Simulation summary

an extra Ti atom in amorphous ZrB2, relaxed from the largest voids, mean over sites by RPBE on r2SCAN geometries (remark: the same calculation in r2SCAN missed its lab check; a learned potential made the glass; some hops end in hardly any well; single hops understate the barrier to diffusion) => activation energy of the lowest-barrier elementary jump 2.26 eV, saddle-point energy of the lowest-barrier hop relative to bulk Ti 2.28 eV
Mg_i in amorphous Ni$_{60}$Nb$_{40}$, relaxed from the largest voids, mean over sites by RPBE on r2SCAN geometries (remark: the same calculation in r2SCAN missed its lab check; a learned potential made the glass; other atoms move most in some hops; single hops understate the barrier to diffusion) => activation energy of the lowest-barrier elementary jump 1.52 eV
an extra La atom in amorphous TaC, relaxed from the largest voids, mean over sites by r²SCAN (remark: this method missed its lab check; a learned potential made the glass; some hops end in hardly any well; the glass settled further at some sites; other atoms move most in some hops; some hops don't start from their lowest state; single hops understate the barrier to diffusion) => activation energy of the lowest-barrier elementary jump 2.27 eV
Bi_i in amorphous Zr$_{41}$Si$_{11}$N$_{48}$, relaxed from the largest voids, mean over sites by r²SCAN (remark: this method missed its lab check; a learned potential made the glass; single hops understate the barrier to diffusion) => activation energy of the lowest-barrier elementary jump 1.34 eV, saddle-point energy of the lowest-barrier hop relative to bulk Bi 2.87 eV
In_i in amorphous Ti$_{35}$Al$_{15}$N$_{50}$, relaxed from the largest voids, mean over sites by PBEsol on r2SCAN geometries (remark: the same calculation in r2SCAN missed its lab check; a learned potential made the glass; other atoms move most in some hops; single hops understate the barrier to diffusion) => activation energy of the lowest-barrier elementary jump 1.31 eV, saddle-point energy of the lowest-barrier hop relative to bulk In 3.31 eV
Ta_i in amorphous Ti$_{35}$Al$_{15}$N$_{50}$, relaxed from the largest voids, mean over sites by PBEsol on r2SCAN geometries (remark: the same calculation in r2SCAN missed its lab check; a learned potential made the glass; single hops understate the barrier to diffusion) => activation energy of the lowest-barrier elementary jump 2.04 eV, saddle-point energy of the lowest-barrier hop relative to bulk Ta 1.88 eV
an extra Si atom in amorphous Ta40W35Si25, relaxed from the largest voids, mean over sites by PBEsol on r2SCAN geometries (remark: the same calculation in r2SCAN missed its lab check; a learned potential made the glass; the glass settled further at some sites; single hops understate the barrier to diffusion) => activation energy of the lowest-barrier elementary jump 1.08 eV, saddle-point energy of the lowest-barrier hop relative to bulk Si 0.95 eV
Y_i in amorphous W$_{4}$N, relaxed from the largest voids, mean over sites by PBEsol on r2SCAN geometries (remark: the same calculation in r2SCAN missed its lab check; a learned potential made the glass; single hops understate the barrier to diffusion) => activation energy of the lowest-barrier elementary jump 2.70 eV, saddle-point energy of the lowest-barrier hop relative to bulk Y 2.91 eV
an extra Re atom in amorphous TaB2, relaxed from the largest voids, mean over sites by r²SCAN (remark: this method missed its lab check; a learned potential made the glass; the glass settled further at some sites; other atoms move most in some hops; single hops understate the barrier to diffusion) => activation energy of the lowest-barrier elementary jump 2.73 eV, saddle-point energy of the lowest-barrier hop relative to bulk Re 2.98 eV
an extra Hf atom in amorphous TaB2, relaxed from the largest voids, mean over sites by r²SCAN (remark: this method missed its lab check; a learned potential made the glass; other atoms move most in some hops; some hops don't start from their lowest state; the glass settled further at some sites; single hops understate the barrier to diffusion) => activation energy of the lowest-barrier elementary jump 3.17 eV, saddle-point energy of the lowest-barrier hop relative to bulk Hf 2.72 eV
K_i in amorphous Pd$_{80}$Si$_{20}$, relaxed from the largest voids, mean over sites by r²SCAN (remark: this method missed its lab check; a learned potential made the glass; single hops understate the barrier to diffusion) => activation energy of the lowest-barrier elementary jump 1.29 eV
Hf_i in amorphous Ta$_{39}$Al$_{14}$N$_{47}$, relaxed from the largest voids, mean over sites by r²SCAN (remark: this method missed its lab check; a learned potential made the glass; single hops understate the barrier to diffusion) => activation energy of the lowest-barrier elementary jump 2.35 eV, saddle-point energy of the lowest-barrier hop relative to bulk Hf 2.32 eV
an extra K atom in amorphous Cu50Ta50, relaxed from the largest voids, mean over sites by PBEsol on r2SCAN geometries (remark: the same calculation in r2SCAN missed its lab check; a learned potential made the glass; single hops understate the barrier to diffusion) => activation energy of the lowest-barrier elementary jump 1.42 eV
an extra Mg atom in amorphous TaB2, relaxed from the largest voids, mean over sites by r²SCAN (remark: this method missed its lab check; a learned potential made the glass; other atoms move most in some hops; some hops don't start from their lowest state; single hops understate the barrier to diffusion) => activation energy of the lowest-barrier elementary jump 1.92 eV, saddle-point energy of the lowest-barrier hop relative to bulk Mg 3.24 eV
Hf_i in amorphous Ru$_{70}$Ta$_{30}$, relaxed from the largest voids, mean over sites by RPBE on r2SCAN geometries (remark: the same calculation in r2SCAN missed its lab check; a learned potential made the glass; single hops understate the barrier to diffusion) => activation energy of the lowest-barrier elementary jump 2.01 eV
Zr_i in amorphous Ta$_{50}$N$_{32}$O$_{18}$, relaxed from the largest voids, mean over sites by RPBE on r2SCAN geometries (remark: the same calculation in r2SCAN missed its lab check; a learned potential made the glass; single hops understate the barrier to diffusion) => activation energy of the lowest-barrier elementary jump 1.15 eV